crystal & symmetry & case & theory & remark & result \\
\hline
Ni6Fe4CoPt & P1 & - & BEEF-vdW & - & density of states within about 0.4 eV of the Fermi level 0.981 states/eV per atom; spin polarisation near the Fermi level -62.12 %; largest spin moment on one atom 2.764 μB \\
Ag$_{2}$HgS$_{3}$SeSn & Cm & Cl-on-S substitution (site 1 of 2), sublattice concentration 1/12 & r²SCAN & - & substitution energy 0.08 eV \\
Mo2SSeTe2 & Cm & two-dimensional crystal, 1 layer & HSE06+D3 & - & calculated band gap 1.84 eV \\
VMnIr2 & P4/mmm & Ru substituting for Ir, 1 in 16 & r²SCAN & doubtful & lattice constant a 3.871 Å; lattice constant c 3.621 Å; mean distance from the doped site to its 12 nearest neighbours 2.675 Å; change in volume per atom -0.115 % \\
AlCu$_{2}$Ni & I$\bar{4}$m2 & neutral Al-on-Ni antisite, relative to the pure elements, supercell of 32 atoms & r²SCAN & - & formation energy 0.39 eV \\
NbNiTi(010) surface & Ima2 & film 6.1 angstroms in thickness & PET-OMat-S (machine-learned potential) & - & surface energy 2.11 J/m² \\
YbHg3 & P63/mmc & - & GGA-PBEsol & doubtful: two programs disagree under PBEsol & formation energy -0.56 eV per atom \\
NiTi$_{3}$ & Imm2 & - & r²SCAN & - & lattice constant a 2.873 Å; lattice constant b 8.860 Å; lattice constant c 4.833 Å \\